First-principles data

Ti (hcp) bicrystal with a (11-21) symmetric tilt boundary, rotation axis [1-100] by r2SCAN meta-GGA (remark: r2SCAN puts another bulk phase lower; a lower structure may exist; may depend on the cell's size) -> radius of the largest sphere that contains no nucleus 2.02 Å
asymmetric 22.6° grain boundary (13 -11 3)/(7 13 -9) (Σ13) in CsCl-type RuAl by r2SCAN meta-GGA -> largest Voronoi-vertex distance to the nearest nucleus 2.15 Å
the (338)[1-10] symmetric tilt grain boundary in C11b WSi2 by r2SCAN meta-GGA (remark: a lower structure may exist) -> radius of the largest sphere that contains no nucleus 2.12 Å
Σ5 (210)[001] symmetric tilt grain boundary in rock-salt ZrN by r2SCAN meta-GGA -> radius of the largest sphere that contains no nucleus 2.63 Å